At the revPBE level, FePI in Pmn2_1, No. 31 (-1% uniaxial strain along [010]) shows a strain energy per atom of 0.599 meV/atom and a uniaxial stress σ (positive in tension) of -0.864 GPa.